First-principles data

Crystal & Symmetry & System & Functional & Remark & Result \\
\hline
low-density a-InGaZnO$_4$ (ρ = 5.24 g/cm³) & - & O atom (bonded to 4 In; to 2 In and 1 Ga without the defect; 2.11 Å from the defect) at an O vacancy holding one H (charge -1; as H on metal; the missing O was bonded to 2 In and 1 Ga; nearest metals In at 1.6 Å, In at 2.0 Å, In at 2.9 Å, In at 3.5 Å and Ga at 3.5 Å) & LAK on r2SCAN geometries & such values missed their lab check; a learned potential made the glass; metals trap two of the electrons, and in HSE06 such forms are almost never as stable as charge +1 & C_Q(¹⁷O) 2.58 MHz \\
reactant-side complex (gas-phase protolysis, RhCl(PF3)2 + N2H4 → Rh(NH2NH)(PF3)2 + HCl) & - & spin-zero state & r2SCAN-D4//ωB97X-D3(BJ) & not checked against measurements & ΔH(298 K) relative to separated reactants -158.0 kJ mol⁻¹ \\
O at the Cu(111)/C-terminated 3C-SiC($\bar{1}$$\bar{1}$$\bar{1}$) coincidence interface & - & one solute atom per 0.72 nm², matched at 13:9 surface cells, rotated by 13.9°, SiC strained by -1.4% and -1.4% & DFT (r2SCAN) & this method missed its lab check; an idealized interface, with no sites tried inside the SiC; includes a transfer of charge that parted faces wouldn't have & Rice-Wang strengthening energy per solute atom (positive = strengthening, negative = embrittling), solute remaining on the SiC surface -0.20 eV; W$_{sep}$(segregated) − W$_{sep}$(clean) per unit area, solute on the SiC fracture surface -0.04 J/m^2 \\
(110)-oriented silicon with hydrogen surface termination outside the reaction site & - & band of the bend of H bonded to two Si (one mode per cell) at the reacting site after the step SiH2CH3* → SiH* + CH4(g) (at two bonded surface atoms (Si-SiH2CH3 and Si-H)), 1.3 nm² cell & r2SCAN+rVV10 & the product may have lower forms & harmonic vibrational frequency 684 1/cm; harmonic wavenumber after deuteration (H → D) 495 1/cm \\
Nd-substituted wurtzite AlN (33.3% cation-site substitution) & - & stress-free, one quasi-random Al32Nd16N48 cell & DFT-PBEsol & the same calculation in r2SCAN+rVV10 missed its lab check & optical dielectric constant normal to the c-axis 6.39; extraordinary component of the high-frequency dielectric tensor, E ∥ c 6.36 \\
gaseous TiO(OH) & - & name: hydroxooxotitanium & ωB97M-V//ωB97X-D3(BJ) & - & contribution of titanium 3d atomic orbitals to the molecular orbital that loses an electron on vertical ionization 86 %; contribution of oxygen 2p atomic orbitals to the molecular orbital that loses an electron on vertical ionization 6 %; fraction of the vertically ionized orbital outside the occupied free-atom shells 6 %; rms radius of the orbital vacated by ionization without geometry relaxation 1.1 Å \\
bixbyite In$_2$O$_3$ & Ia$\bar{3}$, cubic & substitutional P on the O site, net spin 1 μB at charge +2 and 0 μB at charge +1 & HSE06 + one-dimensional multiphonon theory & it has rearranged away from the named sites; one charge is never the lowest (negative U); the host also self-traps holes; the repulsion is overstated; such values missed their lab check badly, and real capture can be far faster & direct non-radiative multiphonon capture cross-section for holes at 300 K, defect initially in charge state +1 9.9e-24 cm²; direct non-radiative multiphonon capture cross-section for holes at 450 K, defect initially in charge state +1 1.6e-22 cm²; nonradiative hole capture coefficient at 300 K, direct multiphonon emission, for a centre initially in charge state +1 5.1e-17 cm³/s; apparent activation energy E$_σ$ for hole capture at charge +1, from the cross-section near 300 K 0.18 eV \\
elementary step Ti(CH$_3$)* → Ti* + CH$_3$* on the Al-terminated Al$_3$Ti(110) slab & - & - & harmonic transition-state theory on optB88-vdW//rev-vdW-DF2 & the same calculation in rev-vdW-DF2 missed its lab check on barriers & log10(k$_f$/s⁻¹) at 200 °C 3.3; log10(k$_f$/s⁻¹) at 300 °C 5.1; log10(k$_f$/s⁻¹) at 400 °C 6.3; log10 k$_b$ (s⁻¹ per site, unit coverages) at 300 °C 8.9 \\
perovskite cell of 8 BaTiO$_3$ units with 4 of its titanium atoms replaced by hafnium & - & one quasi-random cell, stress-free, space group Cc & r2SCAN+rVV10 & not checked against measurements & fractional contribution of oxygen to the valence band edge 0.99; titanium character of the conduction-band-edge states 0.81; hafnium character of the conduction-band-edge states 0.08; oxygen character of the conduction-band-edge states 0.08 \\
Si0.5Ge0.5(100), with OH on each dimer's Si and H on its Ge, on alternate sides of the row & - & reaction OH* + BuSH → SBu* + H2O (BuSH = butanethiol), 1.22 nm² cell & r2SCAN+rVV10 & one random arrangement of the alloy & bond distance of the new Si-S bond in the final state 2.15 Å \\
OH-terminated amorphous TiO$_2$ (4.1 OH nm⁻²) & - & reaction MoCl5 → MoCl4* + Cl* at a full inhibitor layer of aniline (bound by aniline + OH* → C6H6N* + H2O; 2.7 per nm²), less one molecule per cell,, 1.46 nm² cell & optB88-vdW//r2SCAN+rVV10 & not checked against measurements; one patch of a glass that a learned potential made & E$_{TS}$ relative to the separated reactants -0.78 eV; surface reaction barrier starting from the adsorbed state 1.04 eV; change in transition-state energy on inhibition, inhibited minus uninhibited, most favourable site on each surface 0.51 eV; energy change of reaction from isolated reactants to adsorbed products -1.42 eV \\
LuZn$_2$ & Imma, orthorhombic & r2SCAN structure, axes a < b < c & LAK & - & mean Fermi velocity v$_F$ 6.63 ×10⁵ m/s \\
clean W(110) & - & reaction Mo(cht)(CO)3 → C10H7MoO3* + H* (by C-H scission; Mo(cht)(CO)3 = tricarbonyl(cycloheptatriene)molybdenum) at a full inhibitor layer of acetylacetone (enol) (bound by Hacac → C5H7O2* + ½ H2; 2.7 per nm²), 1.48 nm² cell & rev-vdW-DF2//r2SCAN+rVV10 & not checked against measurements; a product has no bond to the surface, and might desorb & energy change of reaction from isolated reactants to adsorbed products -0.10 eV \\
N2 adsorbed on Al/Ir-terminated IrAl(110) & - & - & r2SCAN+rVV10//rev-vdW-DF2 & the same calculation in rev-vdW-DF2 missed its lab check on binding energies & ΔG of adsorption at 200 °C and a pressure of 10 Pa, harmonic adsorbate model 0.41 eV; ΔG of adsorption at 300 °C and a pressure of 10 Pa, harmonic adsorbate model 0.64 eV; ΔG of adsorption at 400 °C and a pressure of 10 Pa, harmonic adsorbate model 0.86 eV \\
the gas-phase dissociative electron attachment e⁻ + OsO3F2 → OsO2F2⁻ + O & - & - & PBE0-D3(BJ)//ωB97X-D3(BJ) & not checked against measurements & E$_{th}$ (thermochemical, 0 K) 0.47 eV \\
the reaction CH3NCH2* → CH3NCH* + H* on Al-terminated γ-TiAl(110) & - & - & harmonic transition-state theory on RPBE//rev-vdW-DF2 & - & log10(k$_f$/s⁻¹) at 200 °C 10.2; log10(k$_f$/s⁻¹) at 300 °C 10.7; log10(k$_f$/s⁻¹) at 400 °C 11.2; log10 k$_b$ (s⁻¹ per site, unit coverages) at 300 °C 6.6; base-10 logarithm of the reactive sticking coefficient at 300 °C -3.9 \\
gaseous BiPh2 & - & name: diphenylbismuth & ωB97X-D3(BJ) & - & energy of zero-point vibrations 4.954 eV \\
O vacancy near the nitrided SiO$_2$/4H-SiC interface (polar faces) & - & 4.3 Å into the amorphous SiO2 from interface 2, the C face, (000-1), of 4H-SiC against nitrided SiO2, at a site bonded to 2 Si, Fermi level at the VBM of 4H-SiC, against O2 molecules & DFT (r2SCAN) & one site in one model; not converged with the cell's size; not checked against measurements & E^f (q = +2) 6.39 eV \\
initially bare cubic TaN(100), after adsorbing 5.2 F per nm² & - & 0.77 nm² cell & rev-vdW-DF2//r2SCAN+rVV10 & r2SCAN+rVV10's magnetism here may be an artefact; the starting surface has a lower form & work function Φ 5.66 eV; Φ(modified) − Φ(unmodified) 2.14 eV \\
monoclinic ZrO2 & P21/c & N on O's site next to a vacancy of O, charge +1, on the O site with 3 Zr at 2.05 to 2.16 Å and the O site with 4 Zr at 2.15 to 2.27 Å, atom: N with 4 Zr at 2.08 to 2.30 Å and 1 O at 2.67 Å, part of the defect & r2SCAN ΔSCF & such values missed their lab check & N 1s binding energy minus that of nitrogen substituting for oxygen in charge state -1 0.81 eV; initial-state component of the N 1s XPS chemical shift, referenced to nitrogen substituting for oxygen in the -1 charge state 0.85 eV; N 1s XPS shift due to final-state effects (referenced to nitrogen substituting for oxygen in the -1 charge state) -0.04 eV \\
In-Ga-Zn oxide (amorphous, 3:1:2 metal atomic ratio) & - & Zn atom (bonded to 4 O; 2.97 Å from the defect) at an O vacancy holding one H (charge +1; as H on metal; the missing O was bonded to 1 In, 1 Ga and 2 Zn; nearest metals Ga at 1.7 Å, In at 2.2 Å, Zn at 2.9 Å, Zn at 3.0 Å and Zn at 3.0 Å) & DFT (r2SCAN) & such values missed their lab check; a learned potential made the glass; includes a lasting rearrangement of the glass & C_Q(⁶⁷Zn) 27.7 MHz; asymmetry parameter of the nuclear quadrupole interaction 0.43 \\
reactant adduct in the vapor-phase protolysis step AlF$_3$ + HI → AlF$_2$I + HF & - & singlet & ωB97X-D3(BJ) & - & hydrogen–fluorine distance for the bond that the reaction forms 3.56 Å; Mayer bond order of the H–F bond formed in the reaction 0.00 \\
isolated Hf atom on defective free-standing ML 1H-MoSe$_2$ (one V_Se, upper Se sublayer) & - & - & RPBE on r2SCAN+rVV10 geometries & the same calculation in r2SCAN+rVV10 missed its lab check; the highest hop lies on one face, not in the crossing & energy of the transition state for crossing the sheet, with the free atom as zero -1.70 eV; energy change from an adatom on the pristine sheet to the transition state for crossing the sheet -0.22 eV \\
a Si dangling bond (backed by three O) near the interface of SiO2 on Si0.75Ge0.25(110) strained to Si & - & 4.3 Å into the amorphous SiO2 from interface 2, total charge 0, reaction: Si• + H2 → Si-H + H & DFT (r2SCAN) & one path at one site in one model; the reactants have a lower arrangement; the products have a lower arrangement; the same calculation in HSE06 missed its lab check & reaction energy, ΔE 0.18 eV \\
thermal ALD of RhAl on Al/Rh-terminated RhAl(110) from RhF6, then Al(CH3)3, then H2 & - & doses: 10 Pa for 2 s then 100 Pa for 10 s then 100 Pa for 10 s, with 5 s purges & a mean-field microkinetic model on rev-vdW-DF2 (worse than guessing on published processes) & this model missed its lab check; saturation is unsure, as dense layers rebuild the surface; by-products leave only because the model's crowding weakens their binding; self-limited growth, off the film's composition, with solid C favoured & net areal density of Al atoms added per cycle at 200 °C 1.0 atoms/nm²; net areal density of Rh atoms added per cycle at 200 °C 2.3 atoms/nm² \\
gas-phase oxidative addition MoCp(CO)(NO) + SiH4 → MoH(SiH3)Cp(CO)(NO) & - & - & collision theory for hard spheres 5 Å across & not checked against measurements; no saddle was found, and the real rate may be far lower; may be far slower at low pressure & upper bound on log10(k$_∞$/cm³ molecule⁻¹ s⁻¹) at 100 °C -9.4; upper bound on log10(k$_∞$/cm³ molecule⁻¹ s⁻¹) at 200 °C -9.3; upper bound on log10(k$_∞$/cm³ molecule⁻¹ s⁻¹) at 300 °C -9.3; upper bound on log10(k$_∞$/cm³ molecule⁻¹ s⁻¹) at 400 °C -9.3 \\
scandium-doped GaN, hexagonal BN-like polymorph with planarity enforced, 50% cation-site doping & - & clamped to the wurtzite phase's (0001) plane at -2% biaxial strain, one quasi-random Ga24Sc24N48 cell & r2SCAN+rVV10 & not checked against measurements & cell parameter a 3.315 Å; c-axis length 4.822 Å \\
substitutional Al_Hf defect at the (100) 180° domain wall of Pca2_1 HfO$_2$ & - & with the tetragonal pattern reversed and the polar layers in register, charge -1, defect at (0, 0, 0) of the non-polar parent's cell, one defect per 51 Å² of wall & r2SCAN on r2SCAN+rVV10 geometries & not checked against measurements; uncorrected for its images' field, which can attract the wall & abs(ΔE) between the two domains 0.006 eV \\
Co on Cu sites at the (211) twin boundary in θ-CuAl$_2$ & - & substituting on the most open Cu site, one solute atom per 0.74 nm² & DFT (r2SCAN) & not checked against measurements & impurity segregation energy with respect to a substitutional lattice site in bulk CuAl$_2$ (negative if bound) -0.06 eV \\
amorphous SiO2 with 4.1 OH per nm² & - & reaction [C4H11O2Si]* + Mo(CO)6 → [C4H11O2Si]Mo(CO)5* + CO at a full inhibitor layer of butyltrihydroxysilane (bound by Si(nBu)(OH)3 + H* → SiC4H11O2* + H2O; 2.8 per nm²), less one molecule per cell,, 1.45 nm² cell, gas at 10 Pa & transition-state theory on HSE06-D3(BJ)//r2SCAN+rVV10 & not checked against measurements; one patch of a glass that a learned potential made; the slab has a lower form; with estimated vibrations & Arrhenius E$_a$ of the reaction from the adsorbed state at 250 °C 1.40 eV; base-10 logarithm of the unimolecular rate constant from the adsorbed state in s⁻¹ at 250 °C -0.9; common logarithm of the rate coefficient for the reverse process (per second) at 250 °C 7.8; log10 of the reaction probability at 250 °C -10.2 \\
non-crystalline Ga$_2$O$_3$ & - & O atom (bonded to 3 Ga; 3.75 Å from the defect) at an O vacancy (charge +2; the missing O was bonded to 2 Ga; nearest metals Ga at 2.4 Å, Ga at 2.7 Å, Ga at 3.0 Å, Ga at 3.3 Å and Ga at 3.5 Å) & LAK on r2SCAN geometries & such values missed their lab check; a learned potential made the glass & C_Q(¹⁷O) 4.61 MHz \\
In-Ga-Zn oxide (amorphous, 2:3:1 metal atomic ratio) & - & O atom (bonded to 1 In and 2 Ga; 2.68 Å from the defect) at an O vacancy holding one H (charge -1; as H on metal; the missing O was bonded to 1 In and 2 Ga; nearest metals Ga at 1.6 Å, Ga at 2.2 Å, In at 2.5 Å, Ga at 2.7 Å and Ga at 3.5 Å) & DFT (r2SCAN) & not checked against measurements; a learned potential made the glass; it may ionize in a larger cell; metals trap two of the electrons, and in HSE06 such forms are almost never as stable as charge +1; without the cell's charged background, about 0.2 eV higher per unit of positive charge; with the core hole its sign may differ & initial-state O 1s core-level shift (CLS) from the mean O binding energy in the defect-free film -0.03 eV; initial-state O 1s core-level binding energy shift relative to the same atom in the defect-free structure -0.31 eV \\